Crystal & Symmetry & Case & Functional & Result \\
\hline
orthorhombic Hg$_{3}$TeS$_{2}$ & Imm2 & temperature: 300, doping: 20 & r2SCAN meta-GGA & transport effective mass of electrons for n = 10²⁰ cm⁻³ at 300 K 0.23 m_e; N$_{v}$*K* for electrons (n = 10²⁰ cm⁻³, T = 300 K) 0.6; best-axis power factor S²σ at optimal electron doping at 300 K for a relaxation time of 10 fs 1.9 μW/(cm K²); transport effective mass of holes for p = 10²⁰ cm⁻³ at 300 K 0.44 m_e; Fermi surface complexity factor at 300 K for a hole concentration of 10²⁰ cm⁻³ 2.8; (S²σ)_max for hole doping along the highest-PF axis (CRTA, τ = 10 fs, T = 300 K) 17.6 μW/(cm K²) \\
K2RhInH6 & Fm-3m & temperature: 300, doping: 20 & r2SCAN meta-GGA & transport effective mass of electrons for n = 10²⁰ cm⁻³ at 300 K 0.28 m_e; N$_{v}$*K* for electrons (n = 10²⁰ cm⁻³, T = 300 K) 34.3; best-axis power factor S²σ at optimal electron doping at 300 K for a relaxation time of 10 fs 70.7 μW/(cm K²); Fermi surface complexity factor at 300 K for a hole concentration of 10²⁰ cm⁻³ 4.1; (S²σ)_max for hole doping along the highest-PF axis (CRTA, τ = 10 fs, T = 300 K) 7.1 μW/(cm K²) \\
rock-salt LaP & Fm-3m & temperature: 300, doping: 20 & r2SCAN meta-GGA & transport effective mass of electrons for n = 10²⁰ cm⁻³ at 300 K 0.20 m_e; N$_{v}$*K* for electrons (n = 10²⁰ cm⁻³, T = 300 K) 4.0; best-axis power factor S²σ at optimal electron doping at 300 K for a relaxation time of 10 fs 7.8 μW/(cm K²); transport effective mass of holes for p = 10²⁰ cm⁻³ at 300 K 0.47 m_e; Fermi surface complexity factor at 300 K for a hole concentration of 10²⁰ cm⁻³ 3.3; (S²σ)_max for hole doping along the highest-PF axis (CRTA, τ = 10 fs, T = 300 K) 12.3 μW/(cm K²) \\
tetragonal CdBaTe$_{2}$ & I4/mcm & temperature: 300, doping: 20 & r2SCAN meta-GGA & transport effective mass of electrons for n = 10²⁰ cm⁻³ at 300 K 0.39 m_e; N$_{v}$*K* for electrons (n = 10²⁰ cm⁻³, T = 300 K) 7.8; best-axis power factor S²σ at optimal electron doping at 300 K for a relaxation time of 10 fs 49.9 μW/(cm K²); transport effective mass of holes for p = 10²⁰ cm⁻³ at 300 K 0.98 m_e; Fermi surface complexity factor at 300 K for a hole concentration of 10²⁰ cm⁻³ 2.2; (S²σ)_max for hole doping along the highest-PF axis (CRTA, τ = 10 fs, T = 300 K) 10.1 μW/(cm K²) \\